First-principles data

Hf2ZrC3 (I4/mmm, tetragonal) by r2SCAN -> density of states N(E) averaged over approximately EF ± 0.2 eV 0.120 states/eV per atom